Computed values

CaPt₄In (#216) / DFT (r2SCAN) / mean Bader atomic volume of calcium: 12.2 Å3 / mean Bader atomic volume of platinum: 19.7 Å3 / mean Bader atomic volume of indium: 18.4 Å3